First-principles data

formula; space group; case; theory; remark; surface energy [J/m2]
Mg4Au3Cu; R-3m; (11-20) surface, 11.4 Å film; PBEsol; -; 1.0
Rb₂SrSnTe₄ (001); I4̄2m; film thickness 11.9 Å; HSE06; -; 0.4
Ca₂RuH₆ (111); Fm3̄m; film thickness 8.2 Å; HSE12s; doubtful: it includes the strain energy of another functional's geometry; 0.6
TiZnGa (112̄0); P6₃/mmc; film thickness 8.4 Å; mBEEF; doubtful: it includes the strain energy of another functional's geometry; 1.5